Q: What does r2SCAN meta-GGA give for BaMg<sub>7</sub>Zn<sub>5</sub> [Imm2, #44]?
A: The volume per atom is 20.5 Å3/atom.